Simulation summary

## bare α-MoO3(010), ligand transfer O* + GeF4 → O-GeF3* + F*, which hands F to a top Mo atom (originally bonded to 6 O), 1.29 nm² cell
r2SCAN+rVV10 results
remark: the slab may be too thin
r(F-Mo) at the TS, bond formed: 2.22 Å
r(Ge-O) at the TS, bond formed: 1.92 Å
germanium-fluorine distance in the transition-state geometry, for the bond that breaks: 1.89 Å
minimum possible magnitude of the TS imaginary frequency: 61 cm-1